DFT results

With LDA, we obtain for a neutral Si monovacancy (site 5 of 5) in triclinic Co4NiSi10 (P-1) (30 atoms per supercell) an electronic density of states near the Fermi level (within about 0.4 eV) of 0.347 states/eV per atom.
With PBE, we obtain for Ta substituting for Mo in Mo (Im-3m) (12.5% Ta) (remark: doubtful: differences from other cells or methods may come from unequal k-meshes, smearings or other settings) an electronic density of states near the Fermi level (within about 0.4 eV) of 0.568 states/eV per atom.
Calculations on rutile-type CrO2 with PBE+U yield an electronic density of states near the Fermi level (within about 0.4 eV) of 0.175 states/eV per atom, a spin polarization near EF of 98.82 % and a largest local spin magnetic moment μ_spin of 2.347 μ_B.
Calculations on a neutral Ni monovacancy (next to 3 Fe, 3 Ni and 6 Pt) in monoclinic FePtNi (Cm) (36 atoms per supercell) with r2SCAN yield an electronic density of states near the Fermi level (within about 0.4 eV) of 0.753 states/eV per atom, a spin polarization near EF of -59.91 %, a total spin moment ms of the cell of 50.8 μ_B and a largest local spin magnetic moment μ_spin of 3.267 μ_B.